Formula	Symmetry	Case	Functional	Remark	Emission width at 0 K (electron capture at charge +1) [eV]	Emission width at 0 K (hole capture at charge 0) [eV]
alpha-Al2O3	R-3c	Mg on Al's site next to a vacancy of O, net spin 0 μB at charge +1 and 1 μB at charge 0	DFT-HSE06	such values missed their lab check	0.76	0.76